Simulation summary

At the r2SCAN level, a random substitutional alloy of IrxPd1−xGe (x = 0.25) (Pnma, No. 62) shows an enthalpy of formation of -0.42 eV/atom.